Computed values

formula, space group, theory, density of states within about 0.2 eV of the Fermi level [states/eV per atom], mean Fermi velocity [10⁵ m/s]
tetragonal Al₂PtV, No. 123, DFT-LDA, 0.677, 3.295